## interstitial H at the coincidence interface of C54 TiSi2(001) with two sheets of graphene, one solute atom per 0.59 nm², matched at 1:4 surface cells, rotated by 0.1°, graphene strained by -2.8% and -3.4%, with a the shortest axis and c the longest
r2SCAN+rVV10 results
remark: not checked against measurements; an idealized interface, with no sites tried inside the graphene
free-surface segregation energy from an interstitial site in bulk TiSi2 (negative if bound) (solute on the TiSi2 fracture surface): -0.90 eV

## interstitial N at the metastable form of the coincidence interface of C54 TiSi2(001) with N-terminated wurtzite AlN(000-1), area per solute 0.79 nm², commensurate at 4:9 surface cells, twist angle of 0.1°, in-plane strains of 2.5% and 1.9% in AlN, lattice axes labelled a < b < c
DFT (r2SCAN) results
remark: not checked against measurements; an idealized interface, with no sites tried inside the AlN; the clean interface may be only metastable; the conductor would break within itself first; includes a transfer of charge that parted faces wouldn't have
free-surface segregation energy from an interstitial site in bulk TiSi2 (negative if bound) (solute on the AlN fracture surface): -0.90 eV